DFT results

formula  space group  system  theory  theoretical smallest direct gap [eV]
Na2ZnBr4  Pnma  (001)-plane biaxial strain: -2.25%, cell clamped out of plane  HSE06@PBE  5.029